DFT results

Task: estimate the r2SCAN on r2SCAN+rVV10 geometries result for a surface O atom (bonded to H and Si, and to Hf of the adsorbate; donating an H bond to O; level with the adsorbate-free surface's top heavy atom) beside the adsorbed product of the step Ge-O-H* + HfCl4 → Ge-O-HfCl3* + HCl (earlier: GeCl4 binds at O-H and loses Cl as HCl, then H2O replaces the grafted group's Cl with OH, releasing HCl (three times)) on SiO₂(101) (α-cristobalite, single SiOH: 4.9 nm⁻²) (surface coverage 0.61 nm⁻²) (remark: the product may have lower forms).
Answer: ground-state partial charge on O from Bader analysis -1.48 e and net Bader charge of the core-ionized oxygen atom, core-hole charge included -1.06 e

Task: estimate the ωB97M-V//ωB97X-D3(BJ) result for the gas-phase dissociation CF3CHF⁻ → CF3CH + F⁻ (parent molecule: 1,2,2,2-tetrafluoroethyl radical) (remark: not checked against measurements).
Answer: reaction energy for dissociation at 0 K 3.40 eV

Task: estimate the ωB97M-V/SMD//B3LYP-D4 result for aqueous-phase Si–N bond cleavage by H2O in the silicon nitride model cluster Si(NH₂)₂F-NHSiH₃ (1 further explicit water, in pure water, associative path) (remark: this method missed its lab check).
Answer: Gibbs free energy of the reactant complex relative to the separated reactants at 25 °C 18.2 kJ mol⁻¹, free energy of activation from the separated reactants to the first transition state at 25 °C (Si–O bond formation with 2 hydrogen transfers) 74.1 kJ mol⁻¹, G(first intermediate, adduct) − G(separated reactants) at 25 °C -27.6 kJ mol⁻¹, G_rel of intermediate 2 (adduct, 25 °C, reference: reactants at infinite separation) 43.4 kJ mol⁻¹, free energy of adduct intermediate IM3 with respect to the isolated reactants at 25 °C 23.1 kJ mol⁻¹ and fourth transition-state free energy with respect to infinitely separated reactants (silicon–nitrogen bond cleavage, 25 °C) 31.8 kJ mol⁻¹

Task: estimate the r2SCAN meta-GGA result for the Gaᵢ defect in GaN (net charge +1 e).
Answer: Bader effective charge of an individual Ga atom at a distance of 0.0 Å from the defect center 0.78 e, Bader effective charge of an individual N atom at a distance of 1.9 Å from the defect center -1.64 e, 2-atom average of the N net atomic charge (Bader) at 2.1 Å from the defect center -1.64 e, Bader effective charge of an individual Ga atom at a distance of 2.3 Å from the defect center 1.34 e, 2-atom average of the Ga net atomic charge (Bader) at 2.4 Å from the defect center 1.57 e and 2-atom average of the Ga net atomic charge (Bader) at 2.6 Å from the defect center 1.59 e

Task: estimate the PBEsol + spin-orbit coupling + Landauer transport result for the fcc Ir Σ7(321)[1̄11] symmetric tilt GB with Cl solute (substitutional at Ir site, 1.21 solute atoms/nm²) (remark: the same calculation in r2SCAN missed its lab check on pure metals' clean boundaries; may not be converged).
Answer: solute contribution to the specific grain boundary resistance 0.010 fΩ m², specific resistance 0.753 fΩ m², ⟨R⟩, average electron reflection probability 59.0 % and conductance per area from the Landauer formula 0.7838 ×10¹⁵ S/m²

Task: estimate the transition-state theory on rev-vdW-DF2//r2SCAN+rVV10 result for HfCl4 adsorbed on a full inhibitor layer of pentanenitrile (bound by BuCN → C5H8N* + ½ H2; 2.5 per nm²), less one molecule per cell, on clean Ru(0001) (surface cell area 1.57 nm², p = 10 Pa) (remark: not checked against measurements; with estimated vibrations).
Answer: base-10 logarithm of the equilibrium fractional coverage of the intact adsorbate at 250 °C, without reactions 0.0

Task: estimate the r2SCAN+rVV10 result for the etch step (*Si)2(*SiH)Si(OH) + HCl(g) → (*Si)2(*SiH)SiCl + H2O(g) (HCl replacing OH) on Si(100) 2×1 with each dimer OH-capped on one atom and H-capped on the other, the OH-capped atoms all on the same side of the row (periodic surface cell, 1.18 nm² in area).
Answer: equilibrium length of the newly formed Si-Cl bond in the optimized product structure 2.10 angstrom

Task: estimate the DFT-LDA result for layered hexagonal phase of GaN with an yttrium cation fraction of 16.7%, constrained to stay flat (Ga₄₀Y₈N₄₈ SQS supercell, one configuration, coherent with wurtzite (0001) at +2% biaxial strain) (remark: not checked against measurements).
Answer: energy difference from the wurtzite film, E − E_film(wurtzite) 351.6 meV per formula unit

Q: What does r2SCAN+rVV10 give for (Mg, Nb) co-doped SrTiO₃ perovskite (1 Mg and 2 Nb on Ti sites per 8 f.u.) (stress-free P1 cell, most stable ordering found, pseudocubic frame with a ≤ b ≤ c) (remark: this method missed its lab check; the cell is polar, so this may be a frozen ferroelectric's response; its symmetry isn't settled; omits the quantum motion that keeps real SrTiO3 non-polar)?
A: The frequency of the soft mode polarized along a is 25 1/cm, the frequency of the b-polarised soft phonon is 58 1/cm, the c-axis soft-mode frequency is 109 1/cm, the a-axis soft-mode contribution normalized to the a-axis ionic dielectric constant is 0.69, the fraction of the b-axis ionic permittivity due to the soft mode is 0.71 and the fractional soft-mode contribution to ε_ion along c is 0.10.

Q: What does harmonic transition-state theory on rev-vdW-DF2 give for the reaction Si2Cl6* → 2 SiCl3* on Si-terminated CoSi2(111) (remark: this method missed its lab check on barriers; only an estimate, as no saddle converged)?
A: The lg(k_fwd/s⁻¹) at 200 °C is -3.5, the lg(k_fwd/s⁻¹) at 300 °C is -0.6, the lg(k_fwd/s⁻¹) at 400 °C is 1.4, the log10(k_rev/s⁻¹) at 300 °C, per site at unit coverages is -15.6 and the log10 of the fraction of gas-phase collisions with the surface that lead to reaction at 300 °C is -13.8.

Q: What does B2GP-PLYP-D3(BJ)//ωB97X-D3(BJ) give for gaseous POI2 (name: diiodooxophosphorus) (remark: not checked against measurements)?
A: The vertical ionisation energy (VIE) is 8.84 eV, the adiabatic ionization energy is 8.16 eV, the EA (vertical) is 2.89 eV, the adiabatic electron affinity (EA_a) is 3.73 eV and the first VDE of the corresponding monoanion is 4.00 eV.

Task: estimate the RPBE-D3//r2SCAN+rVV10 result for PH₃* on diamond(100)-2×1 with singly H-terminated dimer atoms (undissociated, 0.99 molecules/nm²) (remark: not checked against measurements).
Answer: adsorbate binding energy Eb (more negative = stronger binding) -0.16 eV

Q: What does r2SCAN with semicore states give for an In atom (bonded to 6 O at 2.13 to 2.28 Å) in amorphous indium zinc oxide with an atomic In:Zn ratio of 1:1 (pristine, quenched model 4) (remark: such values missed their lab check, which had only other elements; a learned potential made the glass; the sign means little, as η is near 1)?
A: The C_Q (e²qQ/h) of ¹¹⁵In is -93 MHz.

Task: estimate the r2SCAN meta-GGA result for O at the Mo(110)/β-Si₃N₄(0001) coincidence interface (one solute per 1.05 nm² of interface, lattice-matched at 15:2 surface cells with a 19.5° twist, mismatch strain of 3.6% and 1.5% taken up by Si₃N₄) (remark: not checked against measurements; an idealized interface, with no sites tried inside the Si3N4; the fracture surfaces are metastable).
Answer: free-surface segregation energy from an interstitial site in bulk Mo (negative if bound), solute on the Mo fracture surface -4.16 eV

Q: What does transition-state theory on r2SCAN+rVV10 give for the reaction Si-OH + H2 → Si-H + H2O of one molecule with one Si-OH bond in amorphous SiO2 with one OH group to six Si (modelled as Si36O75H6) (at one 1.6 Å bond picked for a low product, with the attacked Si bonded to 4 O, and the leaving O to 1 H and 1 Si at an angle of 118° to the bond) (remark: not checked against measurements; the glass is a bond-switching model; may be several orders of magnitude too high; the highest of 2 saddles; no tunnelling or back reaction)?
A: The common logarithm of the rate constant in s⁻¹ at T = 25 °C, given a molecule neighboring the bond is -33.6 and the reaction rate per bond at 25 °C in equilibrium with a gas reservoir at 1 bar (log10 of the value in s⁻¹) is -34.9.

Q: What does r2SCAN meta-GGA give for 75% Zr-substituted polar orthorhombic HfO₂ (Pca21) with layer-by-layer dopant filling of adjacent cation planes normal to a (mechanically free Zr₂₄Hf₈O₆₄ cell, single-domain switching by way of Pbcm, oxygen traversing the cation layers) (remark: the same calculation in r2SCAN+rVV10 missed its lab check; real films switch at far lower fields)?
A: The intrinsic coercive field for forward switching, from the steepest slope of the energy path is 15.5 MV/cm and the backward-switching intrinsic Ec, from the steepest gradient of the energy–polarization path is 15.5 MV/cm.

Q: What does r2SCAN meta-GGA give for Pca2₁ ZrO₂ with 12.5% Cr on cation sites, compensated by vacancies on 3.12% of O sites (fully relaxed, single Zr₂₈Cr₄O₆₂ SQS)?
A: The one third of the trace of the static dielectric tensor at fixed strain is 25.3, the static dielectric constant for E ∥ a (long axis), clamped cell is 22.1, the static dielectric tensor component ε22 at constant strain is 25.6 and the static dielectric constant parallel to the polarization axis c at constant strain is 28.0.

Task: estimate the DD-r2SCAN result for the Au(Hf) defect in HfO₄Zr in Pc (ordered alloy, lowest-energy configuration for each charge state) (remark: not checked against measurements).
Answer: (0/-1) acceptor level above the valence band 1.83 eV, pressure coefficient of ε(0/-1) − EV -2 meV/GPa and pressure coefficient of the (0/-1) transition level relative to the conduction band, as depth below the CBM 16 meV/GPa

Task: estimate the r2SCAN meta-GGA result for N on Si's site in beta-Si3N4 in P63/m (charge 0, C1 symmetry, local vibrational mode: the 2nd highest of 3 found about its light atoms, in a phonon gap) (remark: its lab check passed, but had no case like this; further local modes may be missing).
Answer: vibrational frequency in the harmonic approximation 790 1/cm, harmonic vibrational frequency with the defect's ¹⁴N replaced by ¹⁵N 786 1/cm and vibrational frequency in the harmonic approximation with an N at 1.46 Å from the defect's N labeled as ¹⁵N rather than ¹⁴N 780 1/cm

Task: estimate the HISS result for V_O near the Al₂O₃/Al₀.₂₅Ga₀.₇₅N(0001) interface (a-Al₂O₃/Al₀.₂₅Ga₀.₇₅N(0001̄) N-face, interface 2, 1.7 Å into the a-Al₂O₃, site bonded to 3 Al) (remark: one site in one model; a metastable level in HSE06; a lower structure may be missing; the same calculation in HSE06 missed its lab check).
Answer: thermodynamic charge transition level ε(+2/+1) referenced to the Al₀.₂₅Ga₀.₇₅N valence band maximum 3.38 eV

Task: estimate the RPBE ΔSCF on r2SCAN+rVV10 geometries result for a surface Ta atom (bonded to 5 N, and to O of the adsorbate; 0.6 Å below the adsorbate-free surface's top heavy atom) beside reacted CO (turned into CNO (with N from the slab, on Ta)) on distorted form of the adsorbate-free c-TaN(100) surface (surface coverage 0.65 nm⁻²) (remark: its lab check passed, but had no case like this; the thin slab distorts; the surface is metastable, as it has a lower form; includes a rearrangement of the slab; the slab is probably too thin, so it may be 0.4 eV off; other products may be lower).
Answer: binding energy offset of the tantalum 4f7/2 photoemission peak from the substrate's own peak -0.08 eV

Task: estimate the r2SCAN-D4//ωB97X-D3(BJ) result for gaseous Ni(MeCp)H (name: hydrido(methylcyclopentadienyl)nickel) (remark: not checked against measurements).
Answer: vertical ionisation energy (VIE) 7.78 eV, adiabatic ionization energy 7.37 eV and first VDE of the corresponding monoanion 1.38 eV

Q: What does r2SCAN+rVV10//rev-vdW-DF2 give for Ti(CH₃CH(CH₃)O) adsorbed on Al-terminated Al₃Ti(110) (remark: the same calculation in rev-vdW-DF2 missed its lab check)?
A: The formation energy relative to Ti(s), CH₄(g), H₂O(g) and H₂(g) is 0.63 eV.

Q: What does HISS give for F_O in a-InGaZnO₄ (O site whose first coordination shell was In, Zn, In and In at 2.06, 2.16, 2.21 and 2.24 Å, respectively) (remark: a learned potential made the glass; not checked against measurements; one site in one model)?
A: The O vacancy filling energy relative to ½F₂ (q = 0 empty, q = +1 filled, EF at the CBM, negative if exothermic) is -4.12 eV and the O vacancy filling energy relative to ½F₂ (q = +2 empty, q = +1 filled, EF at the CBM, negative if exothermic) is -5.88 eV.